Simulation summary

[GGA-PBEsol] Hf0.5Zr0.5O2:N in the monoclinic P21/c phase, N on 3.12% of the anion sublattice, compensating V_O on 1.56% of sites, clamped to the polar phase's (111) plane at -2% biaxial strain, in its own lowest orientation, one quasi-random Hf16Zr16O61N2 cell (remark: not checked against measurements; the monoclinic phase is strongly distorted): energy difference from the polar Pca2_1 film, E − E_film(Pca2_1) = -2.7 meV per formula unit
[HSE06 on r2SCAN+rVV10 geometries] monoclinic (P21/c) HfO2 with Sr on 6.25% of the cation sites and compensating vacancies on 3.12% of the O sites, clamped to the polar phase's (001) plane at 0% biaxial strain, in its own lowest orientation, one quasi-random Hf30Sr2O62 cell (remark: not checked against measurements): energy difference from the polar Pca2_1 film, E − E_film(Pca2_1) = -16.3 meV per formula unit
[r²SCAN] P21/c ZrO2 with 12.5% of the cations replaced by La, charge-balanced by O vacancies at 3.12% site concentration, clamped to the polar phase's (001) plane at 0% biaxial strain, in its own lowest orientation, one quasi-random Zr28La4O62 cell (remark: not checked against measurements; the polar phase is strongly distorted): energy difference from the polar Pca2_1 film, E − E_film(Pca2_1) = -2.9 meV per formula unit
[GGA-PBEsol] tetragonal (P42/nmc) Hf0.5Zr0.5O2:Ca with Ca at a cation-site fraction of 6.25% and compensating V_O at an O-site fraction of 3.12%, clamped to the polar phase's (001) plane at -2% biaxial strain, in its own lowest orientation, one quasi-random Hf15Zr15Ca2O62 cell (remark: the same calculation in r2SCAN+rVV10 missed its lab check; the tetragonal cell is distorted, and is tetragonal only on average): energy difference from the polar Pca2_1 film, E − E_film(Pca2_1) = -22.2 meV per formula unit
[LDA] monoclinic (P21/c) Hf0.5Zr0.5O2 with uncompensated vacancies on 1.56% of the O sites, clamped to the polar phase's (001) plane at 0% biaxial strain, in its own lowest orientation, one quasi-random Hf16Zr16O63 cell (remark: not checked against measurements): energy difference from the polar Pca2_1 film, E − E_film(Pca2_1) = -34.0 meV per formula unit
[r2SCAN+rVV10] antipolar orthorhombic (Pbca) HfO2 with Ce on 6.25% of the cation sites, clamped to the polar phase's (001) plane at +1% biaxial strain, in its own lowest orientation, one quasi-random Hf30Ce2O64 cell (remark: not checked against measurements): energy difference from the polar Pca2_1 film, E − E_film(Pca2_1) = -16.8 meV per formula unit
[HSE06 on r2SCAN+rVV10 geometries] monoclinic HfO2 (P21/c) alloyed with Ti at 12.5% of the metal sites, clamped to the polar phase's (001) plane at -2% biaxial strain, in its own lowest orientation, one quasi-random Hf28Ti4O64 cell (remark: not checked against measurements): energy difference from the polar Pca2_1 film, E − E_film(Pca2_1) = -65.7 meV per formula unit
[r²SCAN] antipolar orthorhombic (Pbca) Hf0.5Zr0.5O2 with Sc on 12.5% of the cation sites and compensating vacancies on 3.12% of the O sites, clamped to the polar phase's (111) plane at 0% biaxial strain, in its own lowest orientation, one quasi-random Hf14Zr14Sc4O62 cell (remark: not checked against measurements): energy difference from the polar Pca2_1 film, E − E_film(Pca2_1) = -5.6 meV per formula unit
[HSE06 on r2SCAN+rVV10 geometries] ZrO2:N in the monoclinic P21/c phase, N on 3.12% of the anion sublattice, compensating V_O on 1.56% of sites, clamped to the polar phase's (111) plane at 0% biaxial strain, in its own lowest orientation, Zr32O61N2 cell (remark: not checked against measurements; the monoclinic phase is strongly distorted): energy difference from the polar Pca2_1 film, E − E_film(Pca2_1) = 16.7 meV per formula unit
[GGA-PBEsol] polar orthorhombic (Pca21) Hf0.5Zr0.5O2 with Ga on 12.5% of the cation sites and compensating vacancies on 3.12% of the O sites, clamped to the polar phase's (111) plane at 0% biaxial strain, in its own lowest orientation, one quasi-random Hf14Zr14Ga4O62 cell (remark: not checked against measurements): energy difference from the polar Pca2_1 film, E − E_film(Pca2_1) = -2.1 meV per formula unit
[LDA] tetragonal (P42/nmc) ZrO2 with Ti on 12.5% of the cation sites, clamped to the polar phase's (001) plane at +2% biaxial strain, in its own lowest orientation, one quasi-random Zr28Ti4O64 cell (remark: the same calculation in r2SCAN+rVV10 missed its lab check; the tetragonal cell is distorted, and is tetragonal only on average): energy difference from the polar Pca2_1 film, E − E_film(Pca2_1) = -0.9 meV per formula unit
[GGA-PBEsol] P21/c HfO2 with 6.25% of the cations replaced by Sc, charge-balanced by O vacancies at 1.56% site concentration, clamped to the polar phase's (111) plane at 0% biaxial strain, in its own lowest orientation, one quasi-random Hf30Sc2O63 cell (remark: not checked against measurements; the monoclinic phase is strongly distorted): energy difference from the polar Pca2_1 film, E − E_film(Pca2_1) = 32.8 meV per formula unit